Simulation summary

Calculations on intermetallic Nb2VMn3 in P4/mmm, #123 (biaxially strained by +3% in the (110) plane) with DFT-HSE06 yield a theoretical band gap of 0.00 eV.

With DFT-PBEsol, we obtain for tetragonal BaO2 in I4/mmm (-4.5% biaxial strain in the (110) plane) a strain energy of 43.55 meV per atom and a mean in-plane stress (negative in compression) of -10.64 GPa.